Computed values

Compound; Case; Functional; Remark; Result
the reaction (CH3)3CNH2* → CH3C(CH2)(CH3)NH2* + H* on Ru(0001) precovered with 2.9 PF3 per nm²; 1.02 nm² cell; harmonic transition-state theory on rev-vdW-DF2; "this method missed its lab check on clean surfaces' barriers; may be too fast, as any rise to the separated fragments isn't counted"; "log10 k_fwd (s⁻¹) at 200 °C 6.0; log10 k_fwd (s⁻¹) at 300 °C 7.1; log10 k_fwd (s⁻¹) at 400 °C 7.8"
the reaction SiI3OH* → SiI3* + OH* on Si-terminated Mo5Si3(110); -; harmonic transition-state theory on rev-vdW-DF2; "this method missed its lab check on barriers; an adsorbed state has a lower form, perhaps behind a barrier; the path may rise further; only an estimate, as no saddle converged"; "log10 k_fwd (s⁻¹) at 200 °C 10.5; log10 k_fwd (s⁻¹) at 300 °C 10.9; log10 k_fwd (s⁻¹) at 400 °C 11.2"
H2O* → OH* + H* on Rh(111) with 2.5 Me-amd per nm²; 1.57 nm² cell, Me-amd: N,N'-dimethylacetamidinate; harmonic transition-state theory on optB88-vdW//rev-vdW-DF2; the same calculation in rev-vdW-DF2 missed its lab check on clean surfaces' barriers; "log10 k_fwd (s⁻¹) at 200 °C 3.0; log10 k_fwd (s⁻¹) at 300 °C 4.3; log10 k_fwd (s⁻¹) at 400 °C 5.3; log10 of the site-normalized backward rate constant in s⁻¹ at unit coverages, 300 °C 6.0"
reaction Cu(hfac)(vtms)* → Cu(hfac)* + vtms* on Al/Cu-terminated η2-CuAl(001) (axes b < c < a); hfac: hexafluoroacetylacetonate, vtms: vinyltrimethylsilane, SiC5H12; harmonic transition-state theory on optB88-vdW//rev-vdW-DF2; "the same calculation in rev-vdW-DF2 missed its lab check on barriers; it probably has a faster way to split; only an estimate, as no saddle converged"; "log10 k_fwd (s⁻¹) at 200 °C 7.0; log10 k_fwd (s⁻¹) at 300 °C 8.1; log10 k_fwd (s⁻¹) at 400 °C 8.9; log10 of the site-normalized backward rate constant in s⁻¹ at unit coverages, 300 °C 2.8; log10 of the reactive sticking coefficient at 300 °C 0.0"
elementary step Ru(CH3C(CH2)CH3)Cl3* → RuCl3* + CH3C(CH2)CH3* over Al–Ru-terminated RuAl(110); -; harmonic transition-state theory on optB88-vdW//rev-vdW-DF2; "the same calculation in rev-vdW-DF2 missed its lab check on barriers; the barrier may be far too high, as the path may not begin at the reactant's lowest pose"; "log10 k_fwd (s⁻¹) at 200 °C 9.7; log10 k_fwd (s⁻¹) at 300 °C 10.4; log10 k_fwd (s⁻¹) at 400 °C 10.9; log10 of the site-normalized backward rate constant in s⁻¹ at unit coverages, 300 °C 10.9"
reaction MoH2(EtCp)2* → MoH2(cyclo[C(CHCH3)CHCHCHCH])(EtCp)* + H* on Mo(110) precovered with 1.7 (EtCp) per nm²; 1.75 nm² cell; harmonic transition-state theory on optB88-vdW//rev-vdW-DF2; "the same calculation in rev-vdW-DF2 missed its lab check on clean surfaces' barriers; an adsorbate's ring lies on the surface, and has nearly left its metal; may be too fast, as any rise to the separated fragments isn't counted"; "log10 k_fwd (s⁻¹) at 200 °C 5.5; log10 k_fwd (s⁻¹) at 300 °C 6.8; log10 k_fwd (s⁻¹) at 400 °C 7.7"
reaction Ir(Me-amd)(CO)2* + O* → Ir(CO)2* + CH3NC(CH3)(O)NCH3* on Ir(111) precovered with 7.4 O per nm²; 1.61 nm² cell, Me-amd: N,N'-dimethylacetamidinate; harmonic transition-state theory on RPBE//rev-vdW-DF2; "the barrier may be too high, as the path starts above the reactants' lowest state; a lower path may have been missed; only an estimate, as no saddle converged; may be too fast, as any rise to the separated fragments isn't counted"; "log10 k_fwd (s⁻¹ per site, unit coverages) at 200 °C -3.7; log10 k_fwd (s⁻¹ per site, unit coverages) at 300 °C -0.2; log10 k_fwd (s⁻¹ per site, unit coverages) at 400 °C 2.2"
reaction HfCp2N* → HfCp2* + N* on Hf/N-terminated HfN(100); -; harmonic transition-state theory on optB88-vdW//rev-vdW-DF2; "the same calculation in rev-vdW-DF2 missed its lab check on barriers; an adsorbate's ring lies on the surface, and has nearly left its metal; the barrier may be far too high, as the path may not begin at the reactant's lowest pose"; "log10 k_fwd (s⁻¹) at 200 °C -17.2; log10 k_fwd (s⁻¹) at 300 °C -12.0; log10 k_fwd (s⁻¹) at 400 °C -8.4"
surface reaction NiHCl* + H* → NiCl* + H2* on the Al-terminated Ni2Al3(10-11) surface; -; harmonic transition-state theory on optB88-vdW//rev-vdW-DF2; "the same calculation in rev-vdW-DF2 missed its lab check on barriers; the saddle is only one stage's, and another may be higher; DFT didn't follow the whole path"; "log10 k_fwd (s⁻¹ per site, unit coverages) at 200 °C 4.1; log10 k_fwd (s⁻¹ per site, unit coverages) at 300 °C 5.8; log10 k_fwd (s⁻¹ per site, unit coverages) at 400 °C 7.0; log10 of the site-normalized backward rate constant in s⁻¹ at unit coverages, 300 °C 9.4"
Si3H8* → SiH3SiH2SiH2* + H* on the Si-terminated NiSi2(111) surface with 1.7 PF3/nm² preadsorbed; 1.15 nm² cell; harmonic transition-state theory on optB88-vdW//rev-vdW-DF2; "the same calculation in rev-vdW-DF2 missed its lab check on clean surfaces' barriers; only an estimate, as no saddle converged"; "log10 k_fwd (s⁻¹) at 200 °C 4.0; log10 k_fwd (s⁻¹) at 300 °C 5.5; log10 k_fwd (s⁻¹) at 400 °C 6.5; log10 of the reactive sticking coefficient at 300 °C, neglecting site blocking by the layer -4.6"
the reaction AlH(CH3)2Cl* + TiCl3* → Ti(CH3)Cl3* + AlH(CH3)Cl* on Al-terminated Al3Ti(110); -; harmonic transition-state theory on RPBE//rev-vdW-DF2; a lower path, on which other bonds change too, may exist; "log10 k_fwd (s⁻¹ per site, unit coverages) at 200 °C 1.6; log10 k_fwd (s⁻¹ per site, unit coverages) at 300 °C 3.4; log10 k_fwd (s⁻¹ per site, unit coverages) at 400 °C 4.7; log10 of the site-normalized backward rate constant in s⁻¹ at unit coverages, 300 °C 0.6"
H transfer to the surface (Si3H8* → SiH3SiHSiH3* + H*) on the Si-terminated (112) slab of tetragonal WSi2 with a preadsorbed F layer of 14.5 atoms nm⁻²; 1.24 nm² cell; harmonic transition-state theory on r2SCAN+rVV10//rev-vdW-DF2; "the same calculation in rev-vdW-DF2 missed its lab check on clean surfaces' barriers; the surface itself rearranges; the layer rearranges into a lower form than its reference; the layer has a lower arrangement that the search missed; counts from the reactant's rearranged layer; the top may be too high, as its layer is in a higher form than the reactant's; may include a further rebuilding of the surface"; "log10 k_fwd (s⁻¹) at 200 °C 6.1; log10 k_fwd (s⁻¹) at 300 °C 7.1; log10 k_fwd (s⁻¹) at 400 °C 7.8"
reaction Ru(chd)(CO)3* → Ru(cyclo[CH2CHCHCHCHCH])(CO)3* + H* on Ru/Si-terminated CsCl-type RuSi(110); chd: 1,3-cyclohexadiene; harmonic transition-state theory on RPBE//rev-vdW-DF2; "the barrier may be too low, as DFT didn't follow the whole path; the barrier may be far too high, as the path may not begin at the reactant's lowest pose; the reactant is unbound in this method, so this means little"; "log10 k_fwd (s⁻¹) at 200 °C 2.6; log10 k_fwd (s⁻¹) at 300 °C 4.8"
reaction H2* + Br* → HBr* + H* on Si/Ti-terminated C54-TiSi2(131) (axes a < b < c); -; harmonic transition-state theory on r2SCAN+rVV10//rev-vdW-DF2; "the same calculation in rev-vdW-DF2 missed its lab check on barriers; DFT didn't follow the whole path"; "log10 k_fwd (s⁻¹ per site, unit coverages) at 200 °C -5.3; log10 k_fwd (s⁻¹ per site, unit coverages) at 300 °C -2.2; log10 k_fwd (s⁻¹ per site, unit coverages) at 400 °C 0.0; log10 of the site-normalized backward rate constant in s⁻¹ at unit coverages, 300 °C 12.1"
surface reaction MoCl4* + Si* → MoCl3* + SiCl* on tetragonal MoSi2(110) with a mixed Mo/Si surface termination; -; harmonic transition-state theory on rev-vdW-DF2; this method missed its lab check on barriers; "log10 k_fwd (s⁻¹ per site, unit coverages) at 200 °C 0.9; log10 k_fwd (s⁻¹ per site, unit coverages) at 300 °C 3.1; log10 k_fwd (s⁻¹ per site, unit coverages) at 400 °C 4.7; log10 of the site-normalized backward rate constant in s⁻¹ at unit coverages, 300 °C 8.9"
Cl loss from adsorbed NiCl2 to give NiCl* and Cl* on Ni/Si-terminated NiSi(111) with 7.8 atoms/nm² of predeposited Ni; 1.16 nm² cell; harmonic transition-state theory on RPBE//rev-vdW-DF2; "it may split as it lands; the barrier may be too high, as the path starts above the reactants' lowest state; the saddle has no imaginary mode on a rigid slab"; "log10 k_fwd (s⁻¹) at 200 °C 9.9; log10 k_fwd (s⁻¹) at 300 °C 10.4; log10 k_fwd (s⁻¹) at 400 °C 10.7"
the reaction cyclo[C(CH3)N(CH3)SiN(CH3)]* → SiN(C(CH3)(NCH3))(CH3)* on Co(0001); -; harmonic transition-state theory on rev-vdW-DF2; this method missed its lab check on barriers; "log10 k_fwd (s⁻¹) at 200 °C 9.5; log10 k_fwd (s⁻¹) at 300 °C 10.1; log10 k_fwd (s⁻¹) at 400 °C 10.5; decadic logarithm of the backward rate coefficient in s⁻¹ at 300 °C 8.9"
surface reaction CH3C(CH2)N* → CH3C(CH)N* + H* over θ-CuAl2(101) (Al/Cu termination); -; harmonic transition-state theory on r2SCAN+rVV10//rev-vdW-DF2; "the same calculation in rev-vdW-DF2 missed its lab check on barriers; the surface itself rearranges"; "log10 k_fwd (s⁻¹) at 200 °C 2.5; log10 k_fwd (s⁻¹) at 300 °C 4.3; log10 k_fwd (s⁻¹) at 400 °C 5.6; log10 of the site-normalized backward rate constant in s⁻¹ at unit coverages, 300 °C 2.0"
reaction TiCpCl3* → Ti(cyclo[CCHCHCHCH])Cl3* + H* on Al-terminated γ-TiAl(110) precovered with 17.5 Al per nm²; 1.37 nm² cell; harmonic transition-state theory on r2SCAN+rVV10//rev-vdW-DF2; "the same calculation in rev-vdW-DF2 missed its lab check on clean surfaces' barriers; the energy of spin polarization is rev-vdW-DF2's; an adsorbed state may be short-lived; the barrier may be too low, as DFT didn't follow the whole path; the saddle is mainly another motion than the bond's breaking; the slab's lower magnetic state isn't used; may be too fast, as any rise to the separated fragments isn't counted"; "log10 k_fwd (s⁻¹) at 200 °C -0.7; log10 k_fwd (s⁻¹) at 300 °C 1.5; log10 k_fwd (s⁻¹) at 400 °C 3.1"
the reaction Sc(Me-amd)3* → Sc(CH3NC(CH3)NCH2)(Me-amd)2* + H* on Al/Sc-terminated Al3Sc(111) precovered with 3.4 C2H5 per nm²; 2.03 nm² cell, Me-amd: N,N'-dimethylacetamidinate; harmonic transition-state theory on r2SCAN+rVV10//rev-vdW-DF2; "the same calculation in rev-vdW-DF2 missed its lab check on clean surfaces' barriers; may be too fast, as any rise to the separated fragments isn't counted"; "log10 k_fwd (s⁻¹) at 200 °C 3.2; log10 k_fwd (s⁻¹) at 300 °C 4.9; log10 k_fwd (s⁻¹) at 400 °C 6.0; log10 of the reactive sticking coefficient at 300 °C, neglecting site blocking by the layer -6.6"
CH3NH2(ads) → CH2NH2(ads) + H(ads) on Al-terminated D023-ZrAl3(110); -; harmonic transition-state theory on rev-vdW-DF2; this method missed its lab check on barriers; "log10 k_fwd (s⁻¹) at 200 °C -2.0; log10 k_fwd (s⁻¹) at 300 °C 0.5; log10 k_fwd (s⁻¹) at 400 °C 2.4; log10 of the site-normalized backward rate constant in s⁻¹ at unit coverages, 300 °C -0.8; log10 of the reactive sticking coefficient at 300 °C -6.7"
Co(CH2CHCH2)(CO)3(ads) → Co(CH2CHCH2)(CO)2(ads) + CO(ads) on the Si-terminated (111) surface of CoSi2 at a CH2CHCH2 precoverage of 6.1 nm⁻²; 1.49 nm² cell; harmonic transition-state theory on optB88-vdW//rev-vdW-DF2; "the same calculation in rev-vdW-DF2 missed its lab check on clean surfaces' barriers; the surface itself rearranges; a lower path may have been missed; may be too fast, as any rise to the separated fragments isn't counted"; "log10 k_fwd (s⁻¹) at 200 °C 1.7; log10 k_fwd (s⁻¹) at 300 °C 4.0; log10 k_fwd (s⁻¹) at 400 °C 5.6; log10 of the reactive sticking coefficient at 300 °C, neglecting site blocking by the layer -8.0"
reaction ZrCp2Cl2* + SiI3* → ZrCp2Cl* + SiClI3* on Si-terminated ZrSi2(021) (axes c < a < b); -; harmonic transition-state theory on r2SCAN+rVV10//rev-vdW-DF2; "the same calculation in rev-vdW-DF2 missed its lab check on barriers; close to its periodic image, so may depend on the cell's size; only an estimate, as no saddle converged"; "log10 k_fwd (s⁻¹ per site, unit coverages) at 200 °C -1.6; log10 k_fwd (s⁻¹ per site, unit coverages) at 300 °C 1.2; log10 k_fwd (s⁻¹ per site, unit coverages) at 400 °C 3.1; log10 of the site-normalized backward rate constant in s⁻¹ at unit coverages, 300 °C 13.1"
SiHCl3* → SiHCl2* + Cl* on the Ni-terminated (100) surface of δ-Ni2Si (b < a < c setting) with 2.9 PF3/nm² preadsorbed; 1.05 nm² cell; harmonic transition-state theory on RPBE//rev-vdW-DF2; "the layer rearranges into a higher form than its reference, and a lower one may exist; an adsorbed state may be short-lived; it may split as it lands; the reactant is unbound in this method, so this means little"; "log10 k_fwd (s⁻¹) at 200 °C 7.2; log10 k_fwd (s⁻¹) at 300 °C 8.1; log10 k_fwd (s⁻¹) at 400 °C 8.8"
decomposition of adsorbed Zn(acac) to adsorbed Zn and adsorbed acac on the (111) surface of platinum; acac: acetylacetonate; harmonic transition-state theory on r2SCAN+rVV10//rev-vdW-DF2; the same calculation in rev-vdW-DF2 missed its lab check on barriers; "log10 k_fwd (s⁻¹) at 200 °C 0.6; log10 k_fwd (s⁻¹) at 300 °C 2.8; log10 k_fwd (s⁻¹) at 400 °C 4.4; log10 of the site-normalized backward rate constant in s⁻¹ at unit coverages, 300 °C 11.0"
the reaction TiF4* + SiH3* → TiF3* + SiH3F* on Si/Ti-terminated Ti5Si3(0001); -; harmonic transition-state theory on optB88-vdW//rev-vdW-DF2; "the same calculation in rev-vdW-DF2 missed its lab check on barriers; the program warned about an electronic state; only an estimate, as no saddle converged"; "log10 k_fwd (s⁻¹ per site, unit coverages) at 200 °C 3.5; log10 k_fwd (s⁻¹ per site, unit coverages) at 300 °C 5.2; log10 k_fwd (s⁻¹ per site, unit coverages) at 400 °C 6.4; log10 of the site-normalized backward rate constant in s⁻¹ at unit coverages, 300 °C 4.8"
reaction of adsorbed Mo(NH)I to form adsorbed Mo(HI)N at the molybdenum/nitrogen-terminated (001) face of beta-phase Mo2N; -; harmonic transition-state theory on optB88-vdW//rev-vdW-DF2; "the same calculation in rev-vdW-DF2 missed its lab check on barriers; the program warned about an electronic state; a lower path, on which other bonds change too, may exist"; "log10 k_fwd (s⁻¹) at 200 °C -17.6; log10 k_fwd (s⁻¹) at 300 °C -12.2; log10 k_fwd (s⁻¹) at 400 °C -8.4"